MgCu2-type SrAl2 in Fd-3m, cubic; PW91+SOC; mean density of states in a window of roughly ±0.2 eV centred on EF: 0.510 states/eV per atom